Task: estimate the RPBE//rev-vdW-DF2 result for the dissociation step *COOH → *CO + *OH on the (101̄5) facet of Ru.
Answer: energy barrier for the surface reaction from the adsorbed initial state 0.37 eV

Q: What does rev-vdW-DF2 give for the surface reaction Rh(hfac)(CO)₂(ads) → Rh(CO)₂(ads) + hfac(ads) on Rh(211) (hfac: hexafluoroacetylacetonate) (remark: this method missed its lab check; DFT didn't follow the whole path)?
A: The energy barrier for the surface reaction from the adsorbed initial state is 0.54 eV and the transition-state energy relative to the gas-phase reactant is -3.35 eV.

Task: estimate the RPBE//rev-vdW-DF2 result for the reaction BHOC(CH3)(CHC(CH3)(O))* → BOC(CH3)(CHC(CH3)(O))* + H* on Mo(110).
Answer: energy barrier for the surface reaction from the adsorbed initial state 0.31 eV

Task: estimate the optB88-vdW//rev-vdW-DF2 result for the surface reaction Ti(NH₂)Br₄_ads → Ti(NH₂)Br₃_ads + Br_ads on TiN(100), N/Ti termination (remark: the same calculation in rev-vdW-DF2 missed its lab check).
Answer: energy barrier for the surface reaction from the adsorbed initial state 0.47 eV

Task: estimate the rev-vdW-DF2 result for SiFN(CH₃)₂* → SiN(CH₃)₂* + F* on the Si-terminated (101̄1) surface of hexagonal MoSi₂ (remark: this method missed its lab check).
Answer: energy barrier for the surface reaction from the adsorbed initial state 0.84 eV

Q: What does RPBE//rev-vdW-DF2 give for the bond scission of adsorbed CH₃CH₂C(O)CHCHCHCH that gives CH₃CHC(O)CHCHCHCH* and H* on iridium (111)?
A: The energy barrier for the surface reaction from the adsorbed initial state is 0.84 eV.